BiO₃Ti [P4mm] by GGA-PBEsol → DOS near EF (about ±0.2 eV) 0.502 states/eV per atom
Cu₃Ru₂ [R3̄m], -1.5% biaxial strain in the (0001) plane by LAK → DOS near EF (about ±0.2 eV) 0.732 states/eV per atom
La2CdGa [Amm2] by WC → DOS near EF (about ±0.2 eV) 1.045 states/eV per atom, mean carrier speed at the Fermi energy 2.445 10⁵ m/s
rock-salt YS [Fm-3m], at 2 GPa by r²SCAN → DOS near EF (about ±0.2 eV) 0.410 states/eV per atom, mean carrier speed at the Fermi energy 9.533 10⁵ m/s, unscreened plasma energy averaged over polarisation directions 7.197 eV, ρ × λ (directional average) 9.662 10⁻¹⁶ Ω m²
AlIn₃N₂P₂ [Cmm2] by SCAN (remark: doubtful) → DOS near EF (about ±0.2 eV) 0.040 states/eV per atom
RhCo2 [P-3m1] by r²SCAN → DOS near EF (about ±0.2 eV) 0.969 states/eV per atom, spin polarization near the Fermi level -22.27 %, largest atomic spin magnetic moment 2.013 μB
Sr₂FeNbO₆ (strontium iron niobate) [P4/mmm], +4.5% biaxial strain in the (110) plane by r²SCAN → DOS near EF (about ±0.2 eV) 0.153 states/eV per atom, spin polarization near the Fermi level -63.98 %, largest atomic spin magnetic moment 4.001 μB, E_strained − E_unstrained 42.66 meV atom⁻¹, mean in-plane stress σ∥ (positive = tensile) 11.33 GPa
C₃Nb₂Ta [Amm2] by r²SCAN → DOS near EF (about ±0.2 eV) 0.771 states/eV per atom
Cs2TeBrF6 [Fm-3m] by GGA-PBEsol → DOS near EF (about ±0.2 eV) 0.404 states/eV per atom
ZnTe [P63/mmc], on the lattice of MnTe by GGA-PBE → DOS near EF (about ±0.2 eV) 0.275 states/eV per atom, mean carrier speed at the Fermi energy 5.026 10⁵ m/s
MoNb [Pm3̄m], on the lattice of WMo by GGA-PBEsol → DOS near EF (about ±0.2 eV) 0.531 states/eV per atom, mean carrier speed at the Fermi energy 9.239 10⁵ m/s
Al₂RhRu [P4/mmm] by GGA-PBE → DOS near EF (about ±0.2 eV) 0.409 states/eV per atom, mean carrier speed at the Fermi energy 5.567 10⁵ m/s, unscreened plasma energy averaged over polarisation directions 5.805 eV, Drude ħω_p (ab-plane component) 5.907 eV, ħω_p,c 5.593 eV, ρ × λ (directional average) 11.20 10⁻¹⁶ Ω m²
α-zirconium [P6₃/mmc] by rSCAN → DOS near EF (about ±0.2 eV) 0.840 states/eV per atom
Ca₃Ga [Fm3̄m] by r²SCAN → DOS near EF (about ±0.2 eV) 0.678 states/eV per atom, mean carrier speed at the Fermi energy 3.933 10⁵ m/s
ZrWSi2 [Pmmm], at 9 GPa by LDA → DOS near EF (about ±0.2 eV) 0.546 states/eV per atom, mean carrier speed at the Fermi energy 5.539 10⁵ m/s
MoReSe₄ [P6̄m2] by GGA-PBE → DOS near EF (about ±0.2 eV) 0.554 states/eV per atom
MnBi (manganese bismuth) [P6₃/mmc] by LDA+SOC → DOS near EF (about ±0.2 eV) 0.611 states/eV per atom, largest atomic spin magnetic moment 3.314 μB [experiment: ordered moment 3.95 μB (NiAs type, for Mn, neutron diffraction)]
Al₂Se₂Te [R3̄m] by r2SCAN+D3(BJ) → DOS near EF (about ±0.2 eV) 0.129 states/eV per atom
TaNbP2 [P4/mmm] by LDA (remark: doubtful) → DOS near EF (about ±0.2 eV) 0.752 states/eV per atom, mean carrier speed at the Fermi energy 6.062 10⁵ m/s
Cd₂Hg₂O₃Te [P4/mmm] by GGA-PBE (remark: doubtful) → DOS near EF (about ±0.2 eV) 0.201 states/eV per atom
FeGe₂Mn₅ [Amm2] by GGA-PBEsol → DOS near EF (about ±0.2 eV) 0.821 states/eV per atom, spin polarization near the Fermi level 23.03 %, largest atomic spin magnetic moment 1.610 μB
Hf₂Se₄Te₂Zr [C2/m], +1.2% biaxial strain in the (100) plane by PBE+D3(BJ) (remark: doubtful) → DOS near EF (about ±0.2 eV) 0.153 states/eV per atom
N₃NbTa₃Zr₂ [Cm], +1.5% biaxial strain in the (001) plane, other dimensions held by r²SCAN → DOS near EF (about ±0.2 eV) 0.322 states/eV per atom, E_strained − E_unstrained 10.93 meV atom⁻¹, mean in-plane stress σ∥ (positive = tensile) 8.094 GPa
CSi₇ [P4̄3m] by rev-vdW-DF2 (remark: doubtful) → DOS near EF (about ±0.2 eV) 0.046 states/eV per atom
Au₃Bi₂Cu₃ [Amm2], on the lattice of Au3Cu3Sn2 by r²SCAN → DOS near EF (about ±0.2 eV) 0.302 states/eV per atom
RuCoSi4 [P4/mmm] by LDA → DOS near EF (about ±0.2 eV) 0.410 states/eV per atom
NbPt₂Te₆ [C2/m] by vdW-DF-cx → DOS near EF (about ±0.2 eV) 0.748 states/eV per atom
O₅Rb₂Sn₂ [P4/mmm] by optB88-vdW → DOS near EF (about ±0.2 eV) 0.152 states/eV per atom, arithmetic mean of the Voigt and Reuss shear moduli 31.08 GPa, E_VRH 81.65 GPa, elastic stiffness constant C11 128.6 GPa, elastic stiffness constant C12 107.8 GPa, elastic stiffness constant C13 35.27 GPa
TiO [P42/mmc], at 10 GPa by WC (remark: doubtful) → DOS near EF (about ±0.2 eV) 0.565 states/eV per atom
SbNbS4 [P-6m2] by LDA → DOS near EF (about ±0.2 eV) 0.720 states/eV per atom
ordered NiGe₀.₅Si₀.₅ [Pmc2₁] by GGA-PBEsol (remark: doubtful) → DOS near EF (about ±0.2 eV) 0.255 states/eV per atom
LaGe2 [I4/mmm] by r²SCAN → DOS near EF (about ±0.2 eV) 0.400 states/eV per atom, mean carrier speed at the Fermi energy 7.366 10⁵ m/s